## wurtzite AlN [P6$_{3}$mc, hexagonal], nearest-neighbor O$_{N}$–Ti$_{Al}$ pair, charge +1, spin 1/2, about Cs symmetry, nucleus: Al with 4 N at 1.87 to 1.90 Å, 3.16 Å from the atom with the most spin, mean of 2 alike
r²SCAN on HSE06 geometries results
remark: the isotropic part lacks core polarization
isotropic component of the aluminum-27 hyperfine interaction: 13.0 MHz
²⁷Al dipolar hyperfine coupling b (A$_{∥}$ = a$_{iso}$ + 2b): 1.03 MHz

## alpha-Al$_{2}$O$_{3}$ [R-3c, rhombohedral], nearest-neighbor Y$_{Al}$–Zr$_{Al}$ pair, charge -1, spin 1, about C1 symmetry, nucleus: Al with 6 O at 1.74 to 2.04 Å, 3.31 Å from the atom with the most spin
DD-PBE0 on HSE06 geometries results
remark: the isotropic part lacks core polarization
isotropic component of the aluminum-27 hyperfine interaction: 13.3 MHz
²⁷Al dipolar hyperfine coupling b (A$_{∥}$ = a$_{iso}$ + 2b): 0.78 MHz